| Compound | Space group | System | Method | Workfunction [eV] |
|---|---|---|---|---|
| (100) PtCu surface | C2/m | d_slab = 10.6 Å | PBEsol | 4.87 |
| (100) VCoCu surface | I4mm | d_slab = 6.0 Å | PBE | 4.26 |